{"compound": "Cs2SnClBr5", "space_group": "I4mm, No. 107", "method": "PBEsol", "remark": "doubtful", "direction-averaged hole mass mh (harmonic mean) [m_e]": 1.095}
{"compound": "LiLaS2", "space_group": "R3m, No. 160", "method": "rSCAN", "direction-averaged hole mass mh (harmonic mean) [m_e]": 0.865}
{"compound": "Cs2MgC2O6", "space_group": "R-3m, No. 166", "method": "AM05", "remark": "doubtful", "direction-averaged hole mass mh (harmonic mean) [m_e]": 1.905}
{"compound": "Y3GaAlSb5", "space_group": "R3m", "method": "r²SCAN", "direction-averaged hole mass mh (harmonic mean) [m_e]": 0.178}
{"compound": "Pb5SSe2Te2", "space_group": "R3m", "method": "r²SCAN", "direction-averaged hole mass mh (harmonic mean) [m_e]": 0.157}
{"compound": "CuGaTeS", "space_group": "Cc, No. 9", "method": "PBEsol", "direction-averaged hole mass mh (harmonic mean) [m_e]": 0.221, "G_VRH [GPa]": 31.52, "Young's modulus (Voigt–Reuss–Hill average) [GPa]": 82.11, "highest Γ-point phonon frequency of the simulation cell [1/cm]": 322.1, "ΔH_mix relative to CuGaS2 (I-42d) and CuGaTe2 (I-42d) [meV atom⁻¹]": 32.38, "Poisson's ratio (Voigt–Reuss–Hill average)": 0.303}
{"compound": "Pb3ZnS4", "space_group": "P4/mmm, No. 123", "method": "TASK", "direction-averaged hole mass mh (harmonic mean) [m_e]": 0.198}
{"compound": "Pb4ZnSSe4", "space_group": "R3m, No. 160", "method": "SCAN+rVV10", "direction-averaged hole mass mh (harmonic mean) [m_e]": 0.629}
{"compound": "NaBTiO4", "space_group": "I-4, No. 82", "method": "r²SCAN", "remark": "doubtful", "direction-averaged hole mass mh (harmonic mean) [m_e]": 3.617}
{"compound": "KRhSe2", "space_group": "R-3m, No. 166", "method": "TM", "direction-averaged hole mass mh (harmonic mean) [m_e]": 1.273}
{"compound": "Sr2H4SeS3", "space_group": "Cm, No. 8", "method": "r²SCAN+D3(BJ)", "direction-averaged hole mass mh (harmonic mean) [m_e]": 0.913, "highest Γ-point phonon frequency of the simulation cell [1/cm]": 2684, "ΔH_mix relative to SrH2S2 (P-3m1) and SrH2Se2 (P-3m1) [meV atom⁻¹]": 1.274}
{"compound": "BeCuAgGeS4", "space_group": "I-4, No. 82", "method": "r²SCAN", "direction-averaged hole mass mh (harmonic mean) [m_e]": 0.443}